First-principles data

At the r2SCAN+rVV10 level, a Cl atom (in Cl3Hf; bonded to Hf) of reacted HfCl4 (split into Cl3Hf (on Mo and O) and Cl (on Mo)) on Mo(110) with half a monolayer of O adsorbed at three-fold hollows in a (2×1) pattern (surface coverage 0.89 nm⁻²) (remark: other products may be lower) shows a Cl-Hf bond distance of 2.33 Å and a Δz above the uppermost heavy atom of the adsorbate-free surface of 3.6 Å. According to r2SCAN+rVV10, a Cl atom (bonded to Hf, and to Hf of the surface; one of 2 alike) of intact adsorbed HfCl4 on fluorinated monoclinic HfO2(001), with 7.6 bridging F per nm² (coverage 0.95 per nm²) (remark: one of several forms of this termination; the surface is metastable, as it has a lower form) has a Cl-Hf bond distance of 2.51 Å, an adsorbate–surface Cl–Hf bond length of 2.62 Å and a Δz above the uppermost heavy atom of the adsorbate-free surface of 1.4 Å.